Computed values

[PBE] Pt3Au [Pm-3m], (111) surface, 4.6 Å film: E_surf = 1.3 J/m^2
[PET-OMat-S (machine-learned potential)] Ta2NbC3 (001) [Immm], 9.4 Å film: E_surf = 2.9 J/m^2
[SCAN] rock-salt SnSe [Fm-3m], (001) surface, 9.0 Å film: E_surf = 0.3 J/m^2
[MACE-MPA-0 (machine-learned potential)] Ga3Al2P4As (010) [Cm], 7.8 Å film: E_surf = 0.7 J/m^2
[PBE] TiGe2O6 (001) [C2], 5.9 Å film: E_surf = 1.4 J/m^2
[PET-OMAD-S (machine-learned potential)] AuCuSn2 (10-10) [P-3m1], 3.7 Å film: E_surf = 0.7 J/m^2
[PBEsol] TiVO4 (100) [Pmn2_1], 5.6 Å film: E_surf = 0.3 J/m^2
[PBE] K2NiF4-type Ba2PbO4 (001), 20.1 Å film: E_surf = 0.5 J/m^2